Calculated properties

gas-phase ligand exchange via proton transfer WF<sub>6</sub> + CH<sub>3</sub>C(O)OH → W(CH<sub>3</sub>C(O)O)F<sub>5</sub> + HF / transition-state theory with Eckart tunneling on ωB97M-V//ωB97X-D3(BJ) (ωB97X-V for some structures) (remark: this method missed its lab check on rates) / common logarithm of the limiting high-pressure reaction probability per collision at 100 °C: -12.2 / common logarithm of the limiting high-pressure reaction probability per collision at 200 °C: -10.7 / common logarithm of the limiting high-pressure reaction probability per collision at 300 °C: -9.7 / common logarithm of the limiting high-pressure reaction probability per collision at 400 °C: -9.0
the gas-phase protolysis Rh(CH2CHCH2)(CO)2 + HBr → RhBr(CO)2 + CH3CHCH2 / transition-state theory with Eckart tunneling on ωB97M-V//ωB97X-D3(BJ) (remark: this method missed its lab check on rates) / common logarithm of the limiting high-pressure reaction probability per collision at 100 °C: -10.9 / common logarithm of the limiting high-pressure reaction probability per collision at 200 °C: -9.5 / common logarithm of the limiting high-pressure reaction probability per collision at 300 °C: -8.6 / common logarithm of the limiting high-pressure reaction probability per collision at 400 °C: -7.9
gas-phase protolysis MoHCp(CO)3 + HCOOH → Mo(HCOO)Cp(CO)3 + H2 / transition-state theory with Eckart tunneling on ωB97M-V//ωB97X-D3(BJ) (remark: this method missed its lab check on rates) / common logarithm of the limiting high-pressure reaction probability per collision at 100 °C: -28.4 / common logarithm of the limiting high-pressure reaction probability per collision at 200 °C: -23.5 / common logarithm of the limiting high-pressure reaction probability per collision at 300 °C: -20.2 / common logarithm of the limiting high-pressure reaction probability per collision at 400 °C: -17.9
the gas-phase insertion MoO2Cl2 + GeH2 → MoO2(GeH2Cl)Cl / transition-state theory with Eckart tunneling on ωB97M-V//ωB97X-D3(BJ) (remark: this method missed its lab check on rates; in ωB97M-V at 300 °C it's limited by collisions, so only an upper bound; overstated, as the saddle lies below the reactants; may be far slower at low pressure) / common logarithm of the limiting high-pressure reaction probability per collision at 100 °C: 0.0 / common logarithm of the limiting high-pressure reaction probability per collision at 200 °C: 0.0 / common logarithm of the limiting high-pressure reaction probability per collision at 300 °C: 0.0 / common logarithm of the limiting high-pressure reaction probability per collision at 400 °C: 0.0
homogeneous gas-phase protolytic reaction between SiH<sub>2</sub>ClNH<sub>2</sub> and NH<sub>3</sub> producing SiH<sub>2</sub>(NH<sub>2</sub>)<sub>2</sub> and HCl / transition-state theory with Eckart tunneling on ωB97M-V//ωB97X-D3(BJ) (remark: this method missed its lab check on rates) / common logarithm of the limiting high-pressure reaction probability per collision at 100 °C: -9.9 / common logarithm of the limiting high-pressure reaction probability per collision at 200 °C: -8.8 / common logarithm of the limiting high-pressure reaction probability per collision at 300 °C: -8.0 / common logarithm of the limiting high-pressure reaction probability per collision at 400 °C: -7.5
the gas-phase ligand exchange RhHCl2 + SiH4 → RhH2Cl + SiH3Cl / transition-state theory with Eckart tunneling on ωB97M-V//ωB97X-D3(BJ) (remark: not checked against measurements; the pair may lose H2 instead; needs a change of spin, so may be far slower; a path in another spin may be far faster) / log10 reaction probability per collision (100 °C, triplet channel, high-pressure limit): -14.1 / log10 reaction probability per collision (200 °C, triplet channel, high-pressure limit): -12.1 / log10 reaction probability per collision (300 °C, triplet channel, high-pressure limit): -10.7 / log10 reaction probability per collision (400 °C, triplet channel, high-pressure limit): -9.7
silyl-transfer reaction ZrF<sub>4</sub> + SiH<sub>2</sub>Cl<sub>2</sub> → Zr(SiHCl<sub>2</sub>)F<sub>3</sub> + HF in the gas phase / transition-state theory with Eckart tunneling on ωB97M-V//ωB97X-D3(BJ) (remark: not checked against measurements) / common logarithm of the limiting high-pressure reaction probability per collision at 100 °C: -32.9 / common logarithm of the limiting high-pressure reaction probability per collision at 200 °C: -26.9 / common logarithm of the limiting high-pressure reaction probability per collision at 300 °C: -23.0 / common logarithm of the limiting high-pressure reaction probability per collision at 400 °C: -20.2
homogeneous gas-phase protolytic reaction between MoO<sub>2</sub>BrI and HI producing MoO<sub>2</sub>I<sub>2</sub> and HBr / transition-state theory with Eckart tunneling on ωB97M-V//ωB97X-D3(BJ) (remark: this method missed its lab check on rates) / common logarithm of the limiting high-pressure reaction probability per collision at 100 °C: -13.1 / common logarithm of the limiting high-pressure reaction probability per collision at 200 °C: -11.2 / common logarithm of the limiting high-pressure reaction probability per collision at 300 °C: -10.0 / common logarithm of the limiting high-pressure reaction probability per collision at 400 °C: -9.1
homogeneous gas-phase protolytic reaction between AlF<sub>2</sub>I and HI producing AlFI<sub>2</sub> and HF / transition-state theory with Eckart tunneling on ωB97M-V//ωB97X-D3(BJ) (remark: this method missed its lab check on rates) / common logarithm of the limiting high-pressure reaction probability per collision at 100 °C: -5.3 / common logarithm of the limiting high-pressure reaction probability per collision at 200 °C: -4.5 / common logarithm of the limiting high-pressure reaction probability per collision at 300 °C: -4.2 / common logarithm of the limiting high-pressure reaction probability per collision at 400 °C: -4.1
gas-phase abstraction Ru(η4-C4H6)(η6-C6H5Et) + NH<sub>2</sub> → Ru(cyclo[C(CH<sub>2</sub>CH<sub>2</sub>)CHCHCHCHCH])(CH<sub>2</sub>CHCHCH<sub>2</sub>) + NH<sub>3</sub>, PhEt: ethylbenzene / transition-state theory with Eckart tunneling on ωB97M-V//ωB97X-D3(BJ) (remark: not checked against measurements) / common logarithm of the limiting high-pressure reaction probability per collision at 100 °C: -8.4 / common logarithm of the limiting high-pressure reaction probability per collision at 200 °C: -7.8 / common logarithm of the limiting high-pressure reaction probability per collision at 300 °C: -7.3 / common logarithm of the limiting high-pressure reaction probability per collision at 400 °C: -6.9
the gas-phase abstraction Ru(cymene)(chd) + CH3 → Ru(cyclo[C(CH(CH3)2)CHCHC(CH2)CHCH])(chd) + CH4, chd: 1,3-cyclohexadiene, cymene: p-cymene / transition-state theory with Eckart tunneling on ωB97M-V//ωB97X-D3(BJ) (remark: not checked against measurements) / common logarithm of the limiting high-pressure reaction probability per collision at 100 °C: -10.0 / common logarithm of the limiting high-pressure reaction probability per collision at 200 °C: -9.1 / common logarithm of the limiting high-pressure reaction probability per collision at 300 °C: -8.4 / common logarithm of the limiting high-pressure reaction probability per collision at 400 °C: -7.8
gas-phase reaction WO(OH)F3 + H2O → WO(OH)2F2 + HF / transition-state theory with Eckart tunneling on ωB97M-V//ωB97X-D3(BJ) (remark: this method missed its lab check on rates) / common logarithm of the limiting high-pressure reaction probability per collision at 100 °C: -6.2 / common logarithm of the limiting high-pressure reaction probability per collision at 200 °C: -6.0 / common logarithm of the limiting high-pressure reaction probability per collision at 300 °C: -5.9 / common logarithm of the limiting high-pressure reaction probability per collision at 400 °C: -5.8